GaEt3 adsorbed on hydroxylated bixbyite In2O3(111), with 3.4 bridging OH per nm², coverage 0.56 per nm², intact
functional: r2SCAN+rVV10
remark: not checked against measurements; at best metastable, as a reacted form is lower in r2SCAN+rVV10
adsorption energy E_ads (negative = exothermic): -1.66 eV

TiCl4 on clean Pt(111), coverage 0.94 × 10¹⁴ cm⁻², molecular state
functional: vdW-DF2
remark: the same calculation in r2SCAN+rVV10 missed its lab check
adsorption energy E_ads (negative = exothermic): -0.66 eV

(CH3)3CNH2 adsorbed on the Rh (111) facet
functional: optB88-vdW//rev-vdW-DF2
remark: the same calculation in rev-vdW-DF2 missed its lab check
E_ads (negative if bound): -1.51 eV
formation energy referenced to gas-phase CH4, NH3 and H2: 1.09 eV

atomic O on bare a-InGaZnO4, adsorbate density 0.86 nm^-2
functional: ωB97M-V//r2SCAN+rVV10
remark: not checked against measurements; one small patch, and a learned potential made the glass; a bond of the surface opens
adsorption energy E_ads (negative = exothermic): -2.33 eV
energy of adsorption from half an isolated O2 molecule: 0.35 eV